First-principles data

At the PBE level, the (110) facet of GaAs (4.0 Å thick film) shows a calculated minimum direct energy gap of 1.734 eV. In experiments on bulk GaAs (zincblende, F-43m), the band gap is 1.42 eV (298 K).

According to HSE06@PBE, YAlO3 (R-3c) has a calculated widest gap in the density of states around E_F of 6.996 eV and a calculated energy gap between occupied and unoccupied states of 6.996 eV.

At the GW (G₀W₀@PBE) level, anhydrite-type NaO4Cl shows a calculated VBM–CBM gap of 9.2 eV.

At the LDA level, BiSbS3 (R3m) shows an enthalpy of formation of -0.4 eV atom⁻¹.

At the PBEsol level, Ba4HfO6 (R-3c) shows a volume per atom of 18 Å^3/atom.

According to PBE, the (110) surface of HfSiTe4 (Cmc21) (7.6 Å film) has a surface energy per unit area of 0.5 J/m².

At the SevenNet-0 (machine-learned potential) level, the (110) facet of β-Sn (10.3 Å thick film) shows a surface energy per unit area of 0.4 J/m². Experimentally, Sn (I41/amd) has a mean surface energy of 0.685 J/m² (at the melting point).

At the vdW-DF-cx level, bismuth at the hafnium position (site 1 of 2) in Hf3SnO8 (Immm) (site fraction 1/6) shows a substitution energy of 8.8 eV.

According to PBE, the (100) facet of KLaTi2O6 (I-42m) (11.1 Å thick film) has a surface energy per unit area of 0.7 J/m².

According to r2SCAN, κ-Fe3AlC (Pm-3m) (remark: doubtful) has a G_Hill of 89.11 GPa, a polycrystalline Young's modulus (Hill) of 228.4 GPa, an elastic stiffness constant C11 of 351.7 GPa, an elastic stiffness constant C12 of 85.90 GPa, an elastic stiffness constant C44 of 67.84 GPa and a Poisson's ratio (Hill) of 0.282.

According to RPBE, Li2TaNbO6 (C2) (remark: doubtful: it includes the strain energy of another functional's geometry) has an enthalpy of formation of -2.5 eV atom⁻¹.

At the PBE level, NiCuAl (F-43m) shows an enthalpy of formation of -0.1 eV atom⁻¹.

According to HSE06, lead at the gallium position in a sheet of GaSe (in-plane biaxial strain ε = +2%, substitution fraction 1/18) (remark: doubtful) has a total spin magnetic moment of the cell of 1 μB.

According to r2SCAN+rVV10, a neutral Bi-on-S antisite in KBiS2 (R-3m) (28-atom cell) has a total spin magnetic moment of the cell of 1 μB and a maximum spin magnetic moment on a single atom of 0.244 μB.

According to EAM (force field), CoPt2Ni3 (C2/m) has a K_0 of 199 GPa.

According to PBEsol, NbSiC2 (P6_3mc) has a DOS within ~0.4 eV of E_F of 0.402 states/eV per atom.

According to r2SCAN+rVV10, LaYTa2O8 (C2) has a calculated VBM–CBM gap of 4.5 eV.

At the r2SCAN level, SnGeSi3 (R3m) shows a DOS within ~0.4 eV of E_F of 0.042 states/eV per atom.

According to PBEsol, a free-standing 2D crystal of MoSeTe (P-3m1) (2 layers thick) has an ionisation energy of 5.5 eV.

According to LDA, neutral antimony on the arsenic site in In4Sb3As (P-43m) (32-atom cell, chemical potentials of the pure elements) (remark: doubtful: it includes the strain energy of another functional's geometry) has an E_f of -0.1 eV.

At the RPBE level, a neutral Sn vacancy in SnGeO4 (Cmmm) (24-atom cell) (remark: doubtful: the moment doesn't fit the electron count, so bands are partly filled on this k-mesh) shows a total spin magnetic moment of the cell of 2.319 μB and a maximum spin magnetic moment on a single atom of 0.626 μB.

At the PBE+D3(BJ) level, a free-standing 2D crystal of Sb2STe2 (R3m) (3 layers thick) shows a mean NN distance of 2.900 Å, a vertical distance between the top and bottom atoms of 26.41 Å and an average layer-to-layer distance of 9.646 Å.

At the LDA level, the (10-10) surface of TaMoN2 (P-3m1) (7.4 Å film) shows a surface energy per unit area of 2.6 J/m².

According to PBEsol, the (100) facet of Li3SbO4 (I4/mmm) (8.3 Å thick film) has a surface energy per unit area of 0.6 J/m².